First-principles data

At the HISS level, a (110) slab of tetragonal Mg4Sr in I4/m (slab thickness = 5.1 Å) (remark: doubtful: it includes the strain energy of another functional's geometry) shows a surface energy of 0.6 J/m2. At the PET-OMat-S (machine-learned potential) level, a (001) slab of orthorhombic Ga2NiY in Cmcm (slab thickness = 6.6 Å) shows a surface energy of 1.3 J/m2. At the HSE12 level, the (11-20) surface of CaLaPTe in R3m (10.8 Å film) (remark: doubtful: it includes the strain energy of another functional's geometry) shows a surface energy of 0.9 J/m2. At the hybrid DFT (HSE06) level, a (001) slab of monoclinic Au9Mg2 in C2/m (slab thickness = 18.7 Å) (remark: doubtful: it includes the strain energy of another functional's geometry) shows a surface energy of 1.1 J/m2.